First-principles data

1. MoN [P6_3/mmc], under biaxial strain of -2.4% in the (0001) plane, other dimensions fixed: PET-OMAD-S (machine-learned potential) lowest Γ-point phonon frequency excluding acoustic modes (imaginary reported as negative) 130.1 cm-1
2. CoCuAl2 [P4/mmm]: PBE lowest Γ-point phonon frequency excluding acoustic modes (imaginary reported as negative) 149.5 cm-1
3. MgZn2Se3 [P3m1]: PBEsol lowest Γ-point phonon frequency excluding acoustic modes (imaginary reported as negative) 45.96 cm-1, ε∞ (isotropic average) 6.456, n∞ (orientational average) 2.541
4. PbCu2O2 [I4_1/amd]: MACE-MPA-0 (machine-learned potential) lowest Γ-point phonon frequency excluding acoustic modes (imaginary reported as negative) -166.8 cm-1
5. LiNbS3 [P4mm]: PBEsol lowest Γ-point phonon frequency excluding acoustic modes (imaginary reported as negative) -76.70 cm-1
6. SnBi2Te4, sheet: LDA lowest Γ-point phonon frequency excluding acoustic modes (imaginary reported as negative) 28.61 cm-1
7. α-KHF2 [I4/mcm], +0.75% uniaxial strain along [100]: PBE lowest Γ-point phonon frequency excluding acoustic modes (imaginary reported as negative) 101.9 cm-1, ε∞ (isotropic average) 1.872, n∞ (orientational average) 1.368; vs lab value: unstrained KHF2 (I4/mcm): refractive index = 1.354 (single crystal, at 589 nm, in the basal plane)
8. RbInZr2O6 [I-42m], P = 2 GPa: MACE-MPA-0+D3(BJ) (machine-learned potential) lowest Γ-point phonon frequency excluding acoustic modes (imaginary reported as negative) -136.8 cm-1
9. CuPt-ordered InGaSb2 [R3m], P = 4 GPa: PBE+D3(BJ) lowest Γ-point phonon frequency excluding acoustic modes (imaginary reported as negative) 22.99 cm-1
10. TiN, ε_biax = -0.75% in the (001) plane: AM05 lowest Γ-point phonon frequency excluding acoustic modes (imaginary reported as negative) 525.9 cm-1
11. rock-salt ZnO, uniaxially strained by +2% along [110], zero transverse strain: PBEsol lowest Γ-point phonon frequency excluding acoustic modes (imaginary reported as negative) 200.1 cm-1
12. Ge3Si [P-4m2]: PET-OMat-S (machine-learned potential) lowest Γ-point phonon frequency excluding acoustic modes (imaginary reported as negative) 88.36 cm-1
13. 2H-CuInO2 [P6_3/mmc], under biaxial strain of +1.6% in the (11-20) plane, other dimensions fixed: PET-MAD-S 1.6+D3(BJ) (machine-learned potential) lowest Γ-point phonon frequency excluding acoustic modes (imaginary reported as negative) 40.71 cm-1
14. Al2NP [P3m1]: PET-MAD-S 1.6 (machine-learned potential) lowest Γ-point phonon frequency excluding acoustic modes (imaginary reported as negative) 170.8 cm-1
15. In3GaP4 [I-43m]: PBE lowest Γ-point phonon frequency excluding acoustic modes (imaginary reported as negative) 23.47 cm-1
16. Zr2N2ClBr, sheet: PET-MAD-S 1.6 (machine-learned potential) lowest Γ-point phonon frequency excluding acoustic modes (imaginary reported as negative) 93.40 cm-1
17. SrPtSb [P-6m2]: r2SCAN lowest Γ-point phonon frequency excluding acoustic modes (imaginary reported as negative) 74.67 cm-1
18. LiBeAs [P4/nmm], ε_biax = +2.25% in the (110) plane: PBEsol+D3(BJ) lowest Γ-point phonon frequency excluding acoustic modes (imaginary reported as negative) 110.3 cm-1
19. P [Cmce]: LDA lowest Γ-point phonon frequency excluding acoustic modes (imaginary reported as negative) 89.19 cm-1
20. PbCl2-type BaF2: PBE lowest Γ-point phonon frequency excluding acoustic modes (imaginary reported as negative) 31.00 cm-1
21. Hf4TiN5 [I4/mmm]: PET-MAD-S 1.6 (machine-learned potential) lowest Γ-point phonon frequency excluding acoustic modes (imaginary reported as negative) 70.21 cm-1
22. Pd2Zn3 [P4/mmm]: PET-OMat-S (machine-learned potential) lowest Γ-point phonon frequency excluding acoustic modes (imaginary reported as negative) 44.52 cm-1
23. Ga2TeSe [P-6m2], ε_biax = -2.4% in the (0001) plane: PBE+D3(BJ) lowest Γ-point phonon frequency excluding acoustic modes (imaginary reported as negative) 18.32 cm-1
24. Hf3Ni4 [R-3]: PET-OMat-S (machine-learned potential) lowest Γ-point phonon frequency excluding acoustic modes (imaginary reported as negative) 56.77 cm-1